* Nb$_6$Ti$_2$Zr (No. 12), (010) slab, 4.6 Å film: AM05 E$_{vac}$ − E$_F$ 3.8 eV
* AlWTaTi (No. 216), Zr$_{Ti}$, 1 in 8: HSE electronic density of states near the Fermi level (within about 0.4 eV) 0.370 states/eV per atom
* elemental iron (No. 166), (0001) slab, 19.3 Å film: BEEF-vdW E$_{vac}$ − E$_F$ 5.3 eV [experiment: Fe (γ): work function 4.68 eV (relatively uncertain, photoemission)]
* Ag$_2$PtY (No. 139): N12 (remark: doubtful: it includes the strain energy of another functional's geometry) heat of formation -0.5 eV/atom
* Al$_2$Nb$_2$Ti (No. 127), neutral V$_{Ti}$, 30-atom cell: r²SCAN mean outward NN displacement Δr around the defect 0.033 angstrom, maximum host-atom displacement 0.119 angstrom
* AlCu$_3$ (No. 139), Pd$_{Cu}$ (site 2 of 2), 6.67% Pd: GGA-PBEsol electronic density of states near the Fermi level (within about 0.4 eV) 0.309 states/eV per atom
* Hf5TiN6 (P-6m2), Sn substituting for Ti, 1 in 4: r2SCAN+SOC (remark: doubtful: it includes the strain energy of another functional's geometry) substitution energy E$_{sub}$ 6.8 eV
* Co$_6$Nb$_6$Ta (No. 166), (10$\bar{1}$1) slab, 4.2 Å film: r²SCAN electronic density of states near the Fermi level (within about 0.2 eV) 0.776 states/eV per atom, spin polarization around the Fermi energy -11.28 %, largest local spin magnetic moment μ$_{spin}$ 1.701 μ_B
* Ga$_3$In$_2$Sc$_2$N$_7$ (No. 8): r²SCAN CBM effective mass 0.19 m_0
* PdN$_2$O$_6$ (No. 14), nanosheet, 1 layer: r2SCAN+rVV10 average nearest-neighbor distance ⟨d$_{NN}$⟩ 1.329 angstrom, cell parameter along the b axis 8.222 angstrom
* CuNiZrSi$_2$ (No. 119), (100) slab, 7.4 Å film: HISS+SOC (remark: doubtful: it includes the strain energy of another functional's geometry) γ$_{surf}$ 2.4 J/m^2
* Tl$_2$PdCl$_6$ (No. 225): GGA-PBEsol ν$_H$ 0.308, longitudinal wave velocity of the polycrystalline aggregate 2.508 km s⁻¹, isotropic aggregate V$_S$ 1.322 km s⁻¹, Debye characteristic temperature from elastic data 150.9 K